TASK gives monoclinic Ca2GeS4 (space group No. 11) an orientationally averaged effective hole mass (harmonic average) of 0.814 mₑ.
GGA-PBEsol gives InGa5P2As4 (space group Pm) (+1.2% biaxial strain in the (001) plane) an orientationally averaged effective hole mass (harmonic average) of 0.134 mₑ, an elastic strain energy of 3.141 meV/atom and a mean in-plane normal stress in the tension-positive convention of 1.815 GPa.
SG4 gives BaNa2SiS3Se (space group P1) an orientationally averaged effective hole mass (harmonic average) of 1.207 mₑ.
rVV10 predicts that monoclinic C2H9N4Te4P (space group No. 9) (remark: doubtful: two programs disagree under rVV10) has an orientationally averaged effective hole mass (harmonic average) of 0.801 mₑ.
r²SCAN predicts that MgZnNa4Si2Se8 (space group Amm2) (remark: doubtful) has an orientationally averaged effective hole mass (harmonic average) of 1.071 mₑ.
PBEsol+D3(BJ) gives rhombohedral Rb5AgAs2 (space group No. 166) an orientationally averaged effective hole mass (harmonic average) of 0.978 mₑ.
HSE06+D3 predicts that C7H7ClN2S (space group P-1) (at 2 GPa) (remark: doubtful) has an orientationally averaged effective hole mass (harmonic average) of 2.265 mₑ.
WC predicts that Cd3Zn3Se5Te (space group P3m1) (+0.8% biaxial strain in the (0001) plane) has an orientationally averaged effective hole mass (harmonic average) of 0.241 mₑ.